Computed values

Compound	Space group	System	Theory	WF [eV]
Sc5As4Te(001)	Immm	terminated by a half-occupied layer of ScTe, with As beneath	r2SCAN	3.52
C15 Fe2Lu(100)	Fd-3m	Lu-terminated, with 2 Fe beneath	r2SCAN	3.05